Calculated properties

La$_4$Au (space group I4/m)
functional: r2SCAN
atomic volume: 34.0 Å³/atom

AgCdAlTe$_3$ (space group C222$_1$), (011)-oriented surface
functional: the study of adsorption in HSE06+D4 (starting from r²SCAN+rVV10's structures)
HSE06-D4 E$_{ad}$ of O: 0.80 eV
oxygen adsorption energy minus sulfur adsorption energy using HSE06 with the D4 dispersion correction: 0.778 eV

Nb$_4$SiTe$_4$ (space group Pbam), (130)-oriented surface
functional: r²SCAN+rVV10
surface energy per unit area: 0.17 J/m2

Sc5Si3 (space group P63/mcm)
functional: PBEsol
B$_0$: 90 GPa

Y3GeO7 (space group C2221)
functional: r2SCAN
modulus of rigidity: 85 GPa
modulus of elasticity: 218 GPa

GdMgAu (space group P-62m), (10-11)-oriented surface
functional: r2SCAN
surface energy per unit area: 1.12 J/m2

PdGeSb (space group P2$_1$/c)
functional: RPBE
remark: on (100)
RPBE electric double-layer capacitance: 15.4 μF/cm²
PZC (RPBE): -0.15 V

HfVP (space group Pnma), point defect H$_\text{i}$
functional: r2SCAN
remark: in a cell of 24 atoms
E$_{bind}$ (single H interstitial): -0.21 eV
relaxation volume of one H interstitial: 2.3 Å^3